First-principles data

GGA-PBEsol gives the (311) surface of Mg3Ga in Pm-3m (11.7 Å film) an electronic DOS in a window of about ±0.2 eV centered on the Fermi energy of 0.430 states/eV per atom.
DFT-LDA predicts that a hexagonal Cu1 La1 Mg1(10-10) slab in P-62m (13.2 Å thin film) has an electronic DOS in a window of about ±0.2 eV centered on the Fermi energy of 1.087 states/eV per atom.
HSE06 hybrid DFT predicts that the (100) surface of V3Ru5 in Pbam (7.8 Å film) has an electronic DOS in a window of about ±0.2 eV centered on the Fermi energy of 0.470 states/eV per atom.
r2SCAN meta-GGA gives a tetragonal Ag2 Co3 Cu2(100) slab in I4mm (5.3 Å thin film) an electronic DOS in a window of about ±0.2 eV centered on the Fermi energy of 0.582 states/eV per atom, a spin polarization around the Fermi energy of -52.62 % and a maximum local spin moment of 2.037 μ_B.
GGA-PBEsol gives a monoclinic Ga1 Pt2 Zr2(100) slab in C2/c (8.8 Å thin film) an electronic DOS in a window of about ±0.2 eV centered on the Fermi energy of 0.734 states/eV per atom.
HSE06 hybrid DFT gives a monoclinic Ir3 Zn7(010) slab in C2/m (7.7 Å thin film) an electronic DOS in a window of about ±0.2 eV centered on the Fermi energy of 0.250 states/eV per atom.
r2SCAN+D3(BJ)-ATM gives the (100) surface of Ba6PdAg5 in Cmmm (8.4 Å film) an electronic DOS in a window of about ±0.2 eV centered on the Fermi energy of 0.841 states/eV per atom.
HISS+SOC gives tetragonal B2 Ba1 Rh2 in I4/mmm an electronic DOS in a window of about ±0.2 eV centered on the Fermi energy of 0.159 states/eV per atom.
HSE06 hybrid DFT predicts that a tetragonal Mn1 Rh1 Zr2(110) slab in P4/mmm (11.3 Å thin film) (remark: doubtful: the run may have ended in a false, metastable or unconverged electronic or spin state) has an electronic DOS in a window of about ±0.2 eV centered on the Fermi energy of 0.352 states/eV per atom, a spin polarization around the Fermi energy of -20.77 % and a maximum local spin moment of 3.942 μ_B.
r2SCAN meta-GGA predicts that an atomically thin sheet of monoclinic S1 Se3 Sn1 V1 in Pm (thickness of 2 layers) has an electronic DOS in a window of about ±0.2 eV centered on the Fermi energy of 0.341 states/eV per atom.
GGA-PBEsol predicts that a tetragonal Cu1 Ru4 Ti5(110) slab in P4/m (14.4 Å thin film) has an electronic DOS in a window of about ±0.2 eV centered on the Fermi energy of 0.744 states/eV per atom.
vdW-DF-C09 gives a film with its surfaces parallel to the (11-20) planes of K1 Te2 Zr1 (ca. 8 Å thick, in the ordered crystal's own setting, outermost K sites occupied by Rb) an electronic DOS in a window of about ±0.2 eV centered on the Fermi energy of 0.582 states/eV per atom.